Simulation summary

C₂₂H₁₇N [No. 5]
functional: r²SCAN+rVV10
mean net atomic charge of C from Bader analysis: 0.02 e
mean net atomic charge of H from Bader analysis: 0.06 e
mean net atomic charge of N from Bader analysis: -1.34 e